DFT results

La3Mg2TaO9 (P21/c) was studied in r2SCAN, where its me* along b equals 2.3 m_e and its conduction-band effective mass along a equals 18 m_e.

YRhAg2 (#123) was studied in r2SCAN, where its unscreened intraband plasma energy equals 2.93 eV, its lowest of the three principal unscreened plasma energies equals 2.86 eV, its lowest plasmon excitation energy equals 11.26 eV, its localised surface plasmon Q factor (−ε1/ε2) for 633 nm light equals 0.05, its fraction of incident sunlight absorbed by an opaque specimen equals 41 % and its fraction of daylight transmitted by a 10-nm-thick film equals 18 %.